First-principles data

formula; symmetry; system; theory; remark; isotropic component of the ⁹¹Zr hyperfine tensor [MHz]
monoclinic ZrO2; No. 14; As_O defect, charge +2, spin 1/2, on the O site with 3 Zr at a mean 2.09 Å, about C1 symmetry, nucleus: Zr with 6 O at 2.03 to 2.34 Å and 1 As at 2.86 Å, 2.86 Å from the atom with the most spin; DFT-HSE06; "this charge is never the stable one; the isotropic part is numerically unsure by about 3 MHz; the isotropic part lacks core polarization"; -39.7